We ran r²SCAN+rVV10 on C3H3Br2Cu2N3 [No. 186] and found that its average QTAIM atomic volume of Cu is 14.2 Å³, its average QTAIM atomic volume of C is 7.7 Å³, its average QTAIM atomic volume of N is 13.3 Å³, its average QTAIM atomic volume of H is 5.6 Å³ and its average QTAIM atomic volume of Br is 34.5 Å³. When NiNaPS4 [No. 140] is calculated with DFT-r2SCAN, the atomic volume is 22.6 Å³ per atom. We ran DFT-r2SCAN on InPd6Ca [No. 187] (remark: metallic, and in good metals electrons carry most of the heat) and found that its B/G is 4.04, its v_l is 4.19 km/s, its speed of sound (transverse waves) is 1.81 km/s, its average elastic wave velocity v_m is 2.04 km/s, its T_D is 238 K and its κ_min is 0.67 W/(m·K). We ran DFT-r2SCAN on Ca2YMgO [P4/mmm] and found that its average QTAIM atomic volume of Ca is 16.3 Å³, its average QTAIM atomic volume of Y is 27.3 Å³, its average QTAIM atomic volume of Mg is 44.3 Å³ and its average QTAIM atomic volume of O is 16.4 Å³. When RhFeMnSi [No. 216] is calculated with DFT-r2SCAN, the reflectivity (450 nm) is 51 %, the reflectivity (550 nm) is 50 %, the reflectivity (633 nm) is 48 % and the reflectivity (650 nm) is 48 %. We ran DFT-r2SCAN on Cu4AgSn [F-43m] and found that its ⟨q_Bader⟩(Cu) is -0.09 e, its ⟨q_Bader⟩(Ag) is -0.02 e and its ⟨q_Bader⟩(Sn) is 0.40 e. We ran DFT-r2SCAN on Fr2MgF4 [I4/mmm] and found that its B/G is 1.84, its v_l is 2.92 km/s, its speed of sound (transverse waves) is 1.64 km/s, its average elastic wave velocity v_m is 1.82 km/s, its T_D is 202 K and its κ_min is 0.48 W/(m·K). When AuLi2NaO2 [No. 58] is calculated with DFT-r2SCAN, the hole effective mass along [001] is 1.9 m0, the m_h* along b is 4.8 m0 and the hole effective mass along [100] is 15 m0. When Ga5Rh6Fe [No. 65] is calculated with DFT-r2SCAN, the heat of formation is -0.67 eV/atom. We ran DFT-r2SCAN on GaVSc2N [No. 123] and found that its gallium 4p occupation number per atom is 2.8, its occupied Ga 4p band center relative to the Fermi level is -2.04 eV, its nitrogen 2p occupation number per atom is 4.2 and its occupied N 2p band center relative to the Fermi level is -4.69 eV. When Ag3F5 [No. 12] is calculated with DFT-r2SCAN, the stiffness coefficient c11 is 112 GPa, the stiffness coefficient c12 is 61.7 GPa, the stiffness coefficient c13 is 55.9 GPa, the stiffness coefficient c22 is 87.5 GPa, the stiffness coefficient c23 is 50.1 GPa and the stiffness coefficient c33 is 77.9 GPa. We ran DFT-r2SCAN on RuNi2La4 [No. 122] and found that its V_zz(La) is 5.90 ×10²¹ V/m², its quadrupole asymmetry parameter for lanthanum is 0.88, its unsigned quadrupole coupling constant (QCC) of La is 29.4 MHz, its max. NQR freq. (La) is 5.78 MHz, its V_zz(Ni) is -7.21 ×10²¹ V/m² and its quadrupole asymmetry parameter for nickel is 0.16. When RhNbGe [No. 62] is calculated with DFT-r2SCAN, the V_zz(Ge) is -1.83 ×10²¹ V/m², the quadrupole asymmetry parameter for germanium is 0.44, the unsigned quadrupole coupling constant (QCC) of Ge is 8.70 MHz and the max. NQR freq. (Ge) is 1.43 MHz. When Pt4KGe4 [No. 97] is calculated with DFT-r2SCAN, the ⟨q_Bader⟩(K) is 0.79 e, the ⟨q_Bader⟩(Pt) is -0.81 e and the ⟨q_Bader⟩(Ge) is 0.61 e. When CdRa2PoO6 [No. 225] is calculated with r²SCAN + spin-orbit coupling, the energy separation of the spin-split valence bands is 0.00 meV, the valence-band linear Rashba/Dresselhaus spin-splitting coefficient is 0.00 eV Å, the energy separation of the spin-split conduction bands is 0.00 meV and the conduction-band spin-splitting coefficient α is 0.00 eV Å. We ran DFT-r2SCAN on LaNi3Cu2 [Cmmm] and found that its reflectivity (450 nm) is 59 %, its reflectivity (550 nm) is 61 %, its reflectivity (633 nm) is 65 % and its reflectivity (650 nm) is 64 %.